We ran scalar-relativistic r2SCAN on an isolated pair of neutral Ne and Re atoms (lowest electronic state found, spin-unrestricted) and found that its ⟨S²⟩ at 2 Å is 8.79, its ⟨S²⟩ at 2.2 Å is 8.79, its ⟨S²⟩ at 2.4 Å is 8.79, its ⟨S²⟩ at 2.6 Å is 8.79, its ⟨S²⟩ at 2.8 Å is 8.79 and its ⟨S²⟩ at 3 Å is 8.79.